Q: What does optB88-vdW//r2SCAN+rVV10 give for the reaction Ru(tmm)(CO)3 → Ru(tmm)(CO)2* + CO* (Ru(tmm)(CO)3 = tricarbonyl(trimethylenemethane)ruthenium) at a full inhibitor layer of imidazole (bound by imidazole → C3H3N2* + ½ H2; 3.9 per nm²), less one molecule per cell, on clean TiN(100) (in-plane cell area 1.78 nm²) (remark: not checked against measurements; the inhibitors move aside, over an unknown barrier)?
A: The reaction energy from the separated reactants to the adsorbed products is -1.06 eV.

Q: What does optB88-vdW//r2SCAN+rVV10 give for the reaction hexyne → C6H9* + H* (by C-H scission; hexyne = 3-hexyne) on disordered RuO2 layer on Ru(0001), with 3.8 OH per nm² (a model of ruthenium's native oxide) (1.57 nm² cell) (remark: not checked against measurements; its electronic state is in doubt; one patch of a glass that a learned potential made)?
A: The reaction energy from the separated reactants to the adsorbed products is -0.83 eV.

Q: What does r2SCAN+rVV10 give for the reaction Hf(MeCp)2Me2 → Hf(MeCp)2Me* + Me* (Hf(MeCp)2Me2 = dimethylbis(methylcyclopentadienyl)hafnium) on bare Ru(0001) surface (in-plane cell area 1.57 nm²) (remark: not checked against measurements; other bonds change too)?
A: The reaction energy from the separated reactants to the adsorbed products, with the surface annealed is -4.34 eV.

Task: estimate the r2SCAN+rVV10 result for the reaction [C4H9S]* + MoO2Cl2 → Cl* + [C4H9S]MoO2Cl at a full inhibitor layer of butanethiol (bound by BuSH + F* → C4H9S* + HF; 4.2 per nm²), less one molecule per cell, on amorphous HfO2 with 6.7 F per nm² (1.19 nm² cell) (remark: not checked against measurements; one patch of a glass that a learned potential made; other bonds change too; the slab has a lower form).
Answer: reaction energy from the separated reactants to the adsorbed products -0.85 eV and reaction energy from the separated reactants to the separated products 0.32 eV

Task: estimate the r2SCAN+rVV10 result for the reaction O-H* + MoCl5 → O-MoCl4* + HCl on hydroxylated w-ZnO(0001) with 5.6 bridging OH nm⁻² (in-plane cell area 1.08 nm²) (remark: not checked against measurements; the polar slab has an unscreened field).
Answer: reaction energy from the separated reactants to the adsorbed products -3.19 eV, reaction energy from the separated reactants to the separated products -2.87 eV and E_des of the gaseous product 0.32 eV

Q: What does optB88-vdW//r2SCAN+rVV10 give for the reaction [C6H5O]* + Hf(NMe2)4 → NMe2* + [C6H5O]Hf(NMe2)3 (Hf(NMe2)4 = tetrakis(dimethylamido)hafnium) at a full inhibitor layer of phenol (bound by phenol → C6H5O* + H*; 1.7 per nm²) on amorphous Si3N4 with 4.3 NH2 and 4.3 NH per nm² (1.16 nm² cell) (remark: not checked against measurements; its edge-sharing tetrahedra may be unusually reactive; one patch of a glass that a learned potential made; the slab has a lower form)?
A: The reaction energy from the separated reactants to the adsorbed products is -1.16 eV and the reaction energy from the separated reactants to the separated products is -0.04 eV.

Q: What does HSE06-D3(BJ)//r2SCAN+rVV10 give for the reaction HfCl4 → HfCl3* + Cl* at a full inhibitor layer of butanethiol (bound by BuSH + OH* → C4H9S* + H2O; 5.8 per nm²) on hydroxylated (0001) face of hexagonal La2O3 at an areal OH density of 10.0 nm⁻² (in-plane cell area 1.20 nm²) (remark: not checked against measurements; includes a rearrangement of the surface; other bonds change too; the inhibitors move aside, over an unknown barrier; the slab has a lower form; the surface has many forms, and lower ones may exist)?
A: The reaction energy from the separated reactants to the adsorbed products is 0.81 eV.

Q: What does ωB97M-V//r2SCAN+rVV10 give for the reaction Co(C5H5)* + H2 → CoH* + CpH on a-SiO2 at 4.1 OH nm⁻² with surface-bound O-Co(C5H5)* from the CoCp2 + O-H* ligand-exchange step with cyclopentadiene elimination (in-plane cell area 1.45 nm²) (remark: not checked against measurements; one patch of a glass that a learned potential made; the precursor's own reaction is doubtful; the slab has a lower form)?
A: The reaction energy from the separated reactants to the adsorbed products is 0.64 eV, the reaction energy from the separated reactants to the separated products is 1.86 eV and the E_des of the gaseous product is 1.22 eV.